Simulation summary

PET-MAD-S 1.6 (machine-learned potential) run on InBSb₂ (P-4m2) finished: formation energy = 0.29 eV/atom
DFT (PBE) run on NbTa₂C₃ (P-3m1) finished: formation energy = -0.65 eV/atom